Simulation summary

monoclinic Ca4MoW2SeO16 (space group P2, No. 3) was studied in mBJ, where its hole effective mass (harmonic mean over directions) equals 3.040 m_0.